{"formula": "Pd6AuH3", "sg": "P1", "xc": "r2SCAN", "400–700 nm absorption cross section per volume of a sphere in water in the small-particle limit [μm²/μm³]": 21, "700–1350 nm absorption cross section per volume of a sphere in water in the small-particle limit [μm²/μm³]": 4.8}
{"formula": "V3C2", "sg": "Cmcm", "xc": "r2SCAN", "400–700 nm absorption cross section per volume of a sphere in water in the small-particle limit [μm²/μm³]": 13, "700–1350 nm absorption cross section per volume of a sphere in water in the small-particle limit [μm²/μm³]": 4.0}